formula	space group	system	theory	result
trigonal Mg4GeSiO8	P3m1, No. 156	neutral missing O atom (v_O) (site 1 of 4), pure-element reservoirs, 28-atom supercell	r2SCAN	ΔEf 4.43 eV
tetragonal BaPbTi2O6	P4/mmm, No. 123	-	MACE-MPA-0 (machine-learned potential)	volume 12.8 A^3/atom
hexagonal BN	P-6m2, No. 187	substitutional C on the N site (C_N) (site 1 of 2), 1 out of 24	r2SCAN+rVV10	a-axis lattice constant 2.509 Å; unit cell dimension c 6.499 Å; average distance from the impurity site to the 3 nearest atoms 1.509 Å; volume change per atom 0.548 %
rhombohedral ordered ZnS0.5Te0.5	R3m, No. 160	(11-20)-oriented surface, 8.2 Å thick film	HSE06@PBE	VBM depth below vacuum 6.05 eV